Computed values

Ca<sub>2</sub>Pd<sub>4</sub>InSb<sub>3</sub> (space group No. 115) by rev-vdW-DF2 => DOS within ~0.4 eV of E<sub>F</sub> 0.499 states/eV per atom